## unmodified (101̄0) surface of B4-type (wurtzite) ZnO, top Zn atom (originally bonded to 3 O) carrying 2 Cl and 1 CO (the surface has 2 H on its O atoms), 1.34 nm² supercell
r²SCAN+rVV10 results
remark: a state may be metastable
Bader atomic charge of Zn: 1.27 e
total Bader charge on the ligands: -1.24 e
Δz of the Zn atom (positive outward): 1.79 Å
minimum Zn-surface bond length: 2.02 Å
number of surface atoms still bonded to the Zn atom: 2

## δ-ZnCl₂(100) surface, top Zn atom (originally bonded to 4 Cl), 1.82 nm² supercell
r²SCAN+rVV10 results
Bader atomic charge of Zn: 1.19 e
minimum Zn-surface bond length: 2.27 Å

## ZnF₂ (110) surface, top Zn atom (originally bonded to 5 F) carrying 1 HCOO (the surface has 1 F fewer), 1.65 nm² supercell
r²SCAN+rVV10 results
Bader atomic charge of Zn: 1.51 e
total Bader charge on the ligands: -0.69 e
Δz of the Zn atom (positive outward): 0.15 Å
minimum Zn-surface bond length: 2.04 Å
number of surface atoms still bonded to the Zn atom: 5